{"compound": "RuMo8", "space_group": "I4/mmm", "method": "HISS", "density of states within about 0.2 eV of the Fermi level [states/eV per atom]": 0.601}
{"compound": "Zn4Ba3Ge2", "space_group": "C2/m", "system": "(010) surface, film 4.4 angstroms in thickness", "method": "DFT-r2SCAN", "density of states within about 0.2 eV of the Fermi level [states/eV per atom]": 0.398}
{"compound": "OsCoF6", "space_group": "R-3", "system": "Cr_Co, 1 in every 4 substituted", "method": "DFT-r2SCAN", "lattice constant a [Å]": 5.006, "lattice constant c [Å]": 13.86, "mean distance from the doped site to its 6 nearest neighbours [Å]": 1.931, "change in volume per atom [%]": -0.709}
{"compound": "Zn2Y2Ca", "space_group": "P4/mbm", "system": "(100) surface, film 12.3 angstroms in thickness", "method": "HISS", "density of states within about 0.2 eV of the Fermi level [states/eV per atom]": 0.821}
{"compound": "Al2Cu4Sr3", "space_group": "C2/m", "system": "Y_Sr (15-fold site), 1 in every 9 substituted", "method": "DFT-HSE06", "density of states within about 0.4 eV of the Fermi level [states/eV per atom]": 0.400}
{"compound": "Mg3Sc3Pd2Au", "system": "(10-10) film, about 12 Å thick (on the ordered crystal's own axes), with In for the outermost Mg", "method": "vdW-DF-cx", "density of states within about 0.2 eV of the Fermi level [states/eV per atom]": 0.806}
{"compound": "MnNi14As", "space_group": "P4/mmm", "system": "neutral Ni vacancy (site 5 of 5), 32-atom cell", "method": "DFT-PBEsol", "density of states within about 0.4 eV of the Fermi level [states/eV per atom]": 1.395, "spin polarisation near the Fermi level [%]": -35.42, "net spin moment of the cell [μB]": 18.71, "largest spin moment on one atom [μB]": 3.190}
{"compound": "BiGd2O2", "space_group": "I4/mmm", "system": "F_O, F doping level: 10%", "method": "DFT-r2SCAN", "density of states within about 0.4 eV of the Fermi level [states/eV per atom]": 0.140, "spin polarisation near the Fermi level [%]": -4.30, "net spin moment of the cell [μB]": 69.97, "largest spin moment on one atom [μB]": 6.914}
{"compound": "LaSeO3F", "space_group": "P2_1/m", "system": "(001) surface, film 13.4 angstroms in thickness", "method": "HISS", "ionization energy [eV]": 6.63}
{"compound": "MnRh3Pt", "space_group": "P21/m", "method": "DFT-r2SCAN", "remark": "not the ground state", "density of states within about 0.2 eV of the Fermi level [states/eV per atom]": 1.062, "spin polarisation near the Fermi level [%]": 17.29, "shear modulus (Hill average) [GPa]": 111.0, "Young's modulus (Hill average) [GPa]": 285.4, "largest spin moment on one atom [μB]": 3.904, "Poisson's ratio (Hill average)": 0.285}
{"compound": "NiCa2C2", "space_group": "P-3m1", "system": "(010) surface, film 6.6 angstroms in thickness", "method": "DFT-HSE06", "remark": "doubtful: it includes the strain energy of another functional's geometry", "surface energy [J/m2]": 0.61}
{"compound": "Mo2Si3C5", "space_group": "Cm", "method": "DFT (LDA)", "density of states within about 0.4 eV of the Fermi level [states/eV per atom]": 0.356}